{"formula": "ZrNbPd2Si4", "sg": "Pm", "xc": "PET-OMAD-S (machine-learned potential)", "formation energy [eV/atom]": -0.55}
{"formula": "C10H10At2N2Pd", "sg": "C2/m", "xc": "r2SCAN+SOC", "remark": "doubtful: it includes the strain energy of another functional's geometry", "formation energy [eV/atom]": -0.07}
{"formula": "SnGe", "sg": "Amm2", "xc": "MS2", "remark": "doubtful: it includes the strain energy of another functional's geometry", "formation energy [eV/atom]": 0.12}
{"formula": "AuAsTe", "sg": "C2/c", "xc": "HSE06 hybrid DFT", "formation energy [eV/atom]": -0.08}
{"formula": "Hf3Co4Al", "sg": "R-3m", "xc": "rev-vdW-DF2", "remark": "doubtful: it includes the strain energy of another functional's geometry", "formation energy [eV/atom]": -0.50}
{"formula": "La2PdAs2", "sg": "P63/mmc", "xc": "PET-OMAD-S (machine-learned potential)", "formation energy [eV/atom]": -1.36}
{"formula": "Sc2Si3Ge", "sg": "Pm", "xc": "rev-vdW-DF2", "remark": "doubtful: it includes the strain energy of another functional's geometry", "formation energy [eV/atom]": -0.56}
{"formula": "ZrTa2SiC4", "sg": "R3m", "xc": "DFT (PBEsol)", "formation energy [eV/atom]": -0.37}
{"formula": "PbHgSe2", "sg": "I-42d", "xc": "vdW-DF3-opt2", "formation energy [eV/atom]": -0.19}
{"formula": "Cu2Zn2SSe3", "sg": "Cmmm", "xc": "PET-MAD-S 1.6 (machine-learned potential)", "formation energy [eV/atom]": -0.32}
{"formula": "Hf6P2As", "sg": "P-62m", "xc": "MS-B86bl", "remark": "doubtful: it includes the strain energy of another functional's geometry", "formation energy [eV/atom]": -0.85}
{"formula": "Cs4Au2PAs", "sg": "Amm2", "xc": "r2SCAN meta-GGA", "formation energy [eV/atom]": -0.60}